Computed values

tetragonal Ta7SrO9 (space group P4/mmm, tetragonal) by r2SCAN -> formation energy -2.48 eV per atom
tetragonal Al6NiIrRu4 (space group P4mm, tetragonal) by PBEsol -> formation energy -0.72 eV per atom
Mg3Cu2Zn (space group Cmmm) by TM (remark: doubtful: it includes the strain energy of another functional's geometry) -> formation energy -0.02 eV per atom
monoclinic AlWO4 (space group Cm, monoclinic) by SCAN (remark: doubtful: it includes the strain energy of another functional's geometry) -> formation energy -2.59 eV per atom
Al3GaS4F4 (space group P3m1) by r2SCAN+D3(BJ) -> formation energy -2.10 eV per atom
orthorhombic Sn2ZrHfAs2 (space group Ima2, orthorhombic) by SevenNet-l3i5 (machine-learned potential) -> formation energy -0.61 eV per atom
hexagonal PdNiSrSi (space group P63mc, hexagonal) by PBEsol -> formation energy -0.59 eV per atom
orthorhombic Ga3AlNiCe (space group Cmcm, orthorhombic) by r2SCAN -> formation energy -0.54 eV per atom
orthorhombic NaLaSrSTe2 (space group Cmcm, orthorhombic) by r2SCAN -> formation energy -1.80 eV per atom
tetragonal Ga2CuPSe2 (space group I-4m2, tetragonal) by SevenNet-0 (machine-learned potential) -> formation energy -0.47 eV per atom
trigonal In6Hf10N (space group P-31m, trigonal) by PET-OMat-S (machine-learned potential) -> formation energy -0.31 eV per atom
tetragonal Li4Au (space group I4/m, tetragonal) by SevenNet-l3i5 (machine-learned potential) -> formation energy -0.33 eV per atom
rhombohedral Sc2SbSe (space group R-3m, rhombohedral) by MACE-MPA-0 (machine-learned potential) -> formation energy -1.27 eV per atom
triclinic C16H4Cl4N4 (space group P-1, triclinic) by r2SCAN (remark: doubtful: it includes the strain energy of another functional's geometry) -> formation energy 0.07 eV per atom
tetragonal tin telluride (space group I4/mmm, tetragonal) by MS-B86bl -> formation energy -0.20 eV per atom [measured: SnTe (Fm-3m): formation enthalpy -61.9 kJ/mol, or -0.321 eV/atom (298.15 K)]
Ag2ZnAlTe4 (space group Aem2) by HSE06 (remark: doubtful: it includes the strain energy of another functional's geometry) -> formation energy -0.36 eV per atom